Simulation summary

- tetragonal TaAu5 (P4/mmm): r2SCAN Re(ε) at 633 nm -13, absorptive part ε2 of the complex permittivity for 633 nm light 12